DFT results

amorphous-state AlF3, top Al atom (originally bonded to 5 F) carrying 3 acac (the surface has 3 F fewer), 1.39 nm^2 surface supercell by r²SCAN+rVV10 (remark: a state may be metastable; crowded by its periodic images; one site of one small amorphous model) -> q_Bader(Al) 2.63 e, total Bader charge of the ligands -2.52 e, outward relaxation of the Al atom 0.35 Å, minimum bond length of the Al atom to the surface 1.81 Å, number of remaining Al–surface bonds 2
amorphous Al2O3 with 7.2×10¹⁴ F atoms/cm², top Al atom (originally bonded to 2 O and 2 F) carrying 1 CO, 1.11 nm^2 surface supercell by r²SCAN+rVV10 (remark: a state may be metastable; one patch of a glass that a learned potential made; the surface is metastable, as it has a lower form) -> q_Bader(Al) 2.60 e, total Bader charge of the ligands 0.01 e, outward relaxation of the Al atom -1.14 Å, minimum bond length of the Al atom to the surface 1.81 Å, number of remaining Al–surface bonds 5